With optB88-vdW, we obtain for Sn substituting for Ti (7-fold site) in Ti5Se4 (I4/m) (1 in 15) (remark: doubtful: it includes the strain energy of another functional's geometry) a substitutional energy of 3.0 eV.

Calculations on an arsenic substitutional on germanium (As$_{\mathrm{Ge}}$) in Ta$_6$AlGe (Pm$\bar{3}$) (substituted fraction x = 1/4) with HSE06 yield a substitutional energy of -0.3 eV.